Computed values

Crystal & Case & Theory & Onsite force constant Φ$_{ii}$ of the titanium atom along any direction [eV/Å²] \\
\hline
Al1 As1 & Ti$_{\mathrm{Al}}$ defect, q = +1 & HSE & 12.4 \\